- SSe3W2 (P3m1): r²SCAN+D3(BJ) energy relative to the Imm2 order 3.696 meV/atom
- Pb2SSnTe2 (C2/m), C2/m order: HSE12 (remark: doubtful: it includes the strain energy of another functional's geometry) energy relative to the Imm2 order 5.225 meV/atom